Simulation summary

rhombohedral Ge3Te4 (space group R-3m), sheet, layer number N = 1 | rVV10 | ΔEf: 0.0 eV per atom